Computed values

C (Fd-3m, No. 227) was studied in DFT (PBE), where its unit-cell parameter a equals 3.573 Å, its density equals 3.497 g/cm³, its mean nearest-neighbor separation equals 1.547 Å and its average distance between C and its 4 nearest neighbours equals 1.547 Å. In the lab, it shows a = 3.57 Å (diamond, experimental reference value) and a density of 3.51 g/cm³ (diamond, type IIa).
Within DFT (PBE), Pt replacing Ru (Pt_{Ru}) (site 4 of 7) in Ru5Rh (Pmm2, No. 25) (10% Pt) is found to have a unit-cell parameter a of 2.729 Å, a b of 12.97 Å, a c lattice constant of 4.732 Å, an avg. dopant–NN distance (12 neighbors) of 2.729 Å and a ΔV_atom/V_atom of 1.141 %.
Within r2SCAN meta-GGA, Sn substituting for Ga (site 2 of 2) in Sc2InGa2N5 (R3m) (1 in 8) is found to have a unit-cell parameter a of 3.160 Å, a c lattice constant of 38.32 Å, an avg. dopant–NN distance (6 neighbors) of 2.200 Å and a ΔV_atom/V_atom of 1.478 %.
Within DFT (PBE), Pb2SnSeTe2 (P-3m1) is found to have a unit-cell parameter a of 4.524 Å, a c lattice constant of 11.10 Å, a density of 7.322 g/cm³, a mean nearest-neighbor separation of 3.165 Å and a shortest nearest-neighbor distance of 3.131 Å.
Within DFT (PBEsol), Sc5InN6 (C2/m, No. 12) is found to have a unit-cell parameter a of 16.48 Å, a b of 3.188 Å and a c lattice constant of 5.508 Å.
Within r2SCAN meta-GGA, Sn replacing Sb (Sn_{Sb}) (site 2 of 4) in Ga3Al3As2Sb4 (P1, No. 1) (1 in 8) is found to have a unit-cell parameter a of 4.180 Å, a b of 6.989 Å, a c lattice constant of 11.24 Å, an avg. dopant–NN distance (4 neighbors) of 2.625 Å and a ΔV_atom/V_atom of -0.058 %.
TiSiO4 (C2, No. 5) was studied in DFT (PBE), where its unit-cell parameter a equals 9.229 Å, its b equals 5.288 Å, its c lattice constant equals 9.289 Å, its density equals 2.051 g/cm³, its mean nearest-neighbor separation equals 1.705 Å and its β angle of the conventional unit cell equals 90.94 deg.
Within DFT (PBE), GaAl3PSbAs2 (Amm2) is found to have a unit-cell parameter a of 4.100 Å, a b of 8.216 Å and a c lattice constant of 11.58 Å.
Si replacing Ga (Si_{Ga}) in FeCoGaAl (P4mm, No. 99) (1 in 8) was studied in DFT (PBE), where its unit-cell parameter a equals 2.869 Å, its c lattice constant equals 5.713 Å, its avg. dopant–NN distance (8 neighbors) equals 2.419 Å and its ΔV_atom/V_atom equals -0.905 %.
P replacing Te (P_{Te}) in Sb2Se2Te (R3m, No. 160) (under +3% of biaxial strain in the (0001) plane, 1 in 7) was studied in PBE+D3(BJ), where its unit-cell parameter a equals 4.230 Å, its c lattice constant equals 27.42 Å, its avg. dopant–NN distance (3 neighbors) equals 2.650 Å and its ΔV_atom/V_atom equals -1.643 %.
Within DFT (PBEsol), Ga replacing Si (Ga_{Si}) (site 1 of 2) in ordered Ge0.75Si0.25 (P3m1, No. 156) (1 in 8) is found to have a unit-cell parameter a of 3.967 Å, a c lattice constant of 13.05 Å, an avg. dopant–NN distance (4 neighbors) of 2.427 Å and a ΔV_atom/V_atom of 0.443 %.
Within DFT (PBEsol), Zn replacing Ga (Zn_{Ga}) in In2GaAlO6 (P-6m2, No. 187) (1 in 4) is found to have a unit-cell parameter a of 3.300 Å, a c lattice constant of 11.99 Å, an avg. dopant–NN distance (5 neighbors) of 1.981 Å and a ΔV_atom/V_atom of 0.476 %.
Within DFT (PBEsol), ordered Ge0.625Si0.375 (P3m1, No. 156) is found to have a unit-cell parameter a of 3.942 Å and a c lattice constant of 25.89 Å.
InGaZnO4 (R3m, No. 160) was studied in DFT (PBEsol), where its unit-cell parameter a equals 3.312 Å, its c lattice constant equals 25.74 Å, its density equals 6.395 g/cm³, its mean nearest-neighbor separation equals 1.982 Å and its shortest nearest-neighbor distance equals 1.912 Å. Measurements on InGaZnO4 (R-3m) find a density of 6.1 g/cm³ (single crystal, epitaxial film, X-ray reflectivity).
P replacing Se (P_{Se}) in MgCdSSe (Pmm2, No. 25) (1 in 8) was studied in DFT (PBEsol), where its unit-cell parameter a equals 4.077 Å, its b equals 4.179 Å, its c lattice constant equals 5.903 Å, its avg. dopant–NN distance (4 neighbors) equals 2.513 Å and its ΔV_atom/V_atom equals -0.548 %.
reidite (ZrSiO4) (I41/a, No. 88) was studied in DFT (PBE), where its unit-cell parameter a equals 4.769 Å, its c lattice constant equals 10.62 Å, its density equals 5.043 g/cm³, its mean nearest-neighbor separation equals 1.746 Å and its shortest nearest-neighbor distance equals 1.663 Å. In the lab, it shows a = 4.734, c = 10.481 Å (scheelite, quenched from high pressure, X-ray diffraction) and a density of 5.19 g/cm³ (scheelite type).
zinc blende CdSe was studied in DFT (PBE), where its unit-cell parameter a equals 6.196 Å, its density equals 5.345 g/cm³, its mean nearest-neighbor separation equals 2.683 Å and its average distance between Se and its 4 nearest neighbours equals 2.683 Å. Experiment gives CdSe (F-43m) a = 6.05 Å (cubic, 300 K) and a density of 5.66 g/cm³ (zinc blende).
InGaPAs (P3m1) was studied in DFT (PBE), where its unit-cell parameter a equals 4.129 Å and its c lattice constant equals 6.796 Å.
InBN2 (P-4m2, No. 115) was studied in DFT (PBE), where its unit-cell parameter a equals 2.945 Å and its c lattice constant equals 4.697 Å.
P substituting for O (next to 2 Ti) in Ba3ZrTi2O9 (Amm2) (5.56% P) was studied in DFT (PBE), where its unit-cell parameter a equals 12.60 Å, its b equals 5.914 Å, its c lattice constant equals 5.986 Å, its avg. dopant–NN distance (2 neighbors) equals 2.407 Å and its ΔV_atom/V_atom equals 4.894 %.
Within DFT (PBEsol), Pb substituting for Sb in GdSb (Fm-3m) (1 in 16) is found to have a unit-cell parameter a of 6.176 Å, an avg. dopant–NN distance (6 neighbors) of 3.112 Å and a ΔV_atom/V_atom of 0.218 %.
Within DFT (PBE), Cl replacing O (Cl_{O}) (next to 4 Be) in Be3ZnO4 (Amm2, No. 38) (1 in 16) is found to have a unit-cell parameter a of 2.844 Å, a b of 6.848 Å, a c lattice constant of 7.555 Å, an avg. dopant–NN distance (4 neighbors) of 2.192 Å and a ΔV_atom/V_atom of 6.390 %.
CoPt2Ni3 (C2/m) was studied in DFT (PBE), where its unit-cell parameter a equals 13.55 Å, its b equals 2.670 Å, its c lattice constant equals 4.466 Å, its density equals 13.59 g/cm³, its mean nearest-neighbor separation equals 2.558 Å and its β angle of the conventional unit cell equals 109.0 deg.
Cd substituting for In (site 2 of 3) in ScIn3O6 (R3) (8.33% Cd) was studied in DFT (PBEsol), where its unit-cell parameter a equals 5.473 Å, its c lattice constant equals 14.53 Å, its avg. dopant–NN distance (6 neighbors) equals 2.273 Å and its ΔV_atom/V_atom equals 0.515 %.